Calculated properties

An O atom (of a hydroxyl; neighbours Ga at 2.12 Å (which has 5 O), In at 2.23 Å (6 O), In at 2.27 Å (5 O); H at 0.964 Å; 0.96 Å from the defect) at interstitial H (charge +1; as a hydroxyl; nearest metals In at 2.6 Å, Ga at 2.6 Å, In at 3.0 Å, Ga at 3.0 Å and Zn at 3.5 Å) in reduced-density amorphous InGaZnO₄ (ρ = 5.53 g cm⁻³) (broadened by 1 eV, energy scale aligned to the experimental peak of ZnO) was studied in r2SCAN with a full core hole (remark: not checked against measurements; a learned potential made the glass; includes a lasting rearrangement of the glass), where its cross section at the 1st of 2 maxima in the O K-edge NEXAFS spectrum equals 1.57 Mb and its O K-edge XANES peak height (absolute cross section, 2nd of 2 peaks) equals 0.68 Mb.
The reaction B-O-H* + HfCl4 → B-O-HfCl3* + HCl (next cycle's ligand exchange; following O-H* + BCl3 → O-BCl2* + HCl and then O-BCl2* + H2O → O-BCl(OH)* + HCl and then O-BCl(OH)* + H2O → O-B(OH)2* + HCl; the grafted B is bonded to one O of the surface) on hydroxylated (101) surface of α-cristobalite SiO₂, 4.9 OH nm⁻², all single silanols (periodic surface cell, 1.63 nm²) was studied in ωB97M-V//r2SCAN+rVV10 (remark: not checked against measurements), where its precursor-state adsorption energy before reaction (negative = bound) equals -1.24 eV, its energy of the separated products relative to the separated reactants equals -0.20 eV, its E(separated products, best site found) − E(separated reactants) equals -0.46 eV, its E(adsorbed products) − E(separated reactants), before desorption equals -0.74 eV and its desorption energy of the gas-phase product equals 0.54 eV.